DFT results

the lutetium bismuth oxide LuBiO3 (Pnma, orthorhombic) was studied in DFT (r2SCAN), where its principal EFG component V_zz at the Lu site equals 5.89 ×10²¹ V/m², its Lu-site field-gradient asymmetry parameter equals 0.71, its absolute value of eQV_zz/h at the lutetium nucleus equals 497 MHz, its highest nuclear quadrupole resonance frequency of lutetium equals 101 MHz, its principal EFG component V_zz at the Bi site equals 17.3 ×10²¹ V/m² and its Bi-site field-gradient asymmetry parameter equals 0.22.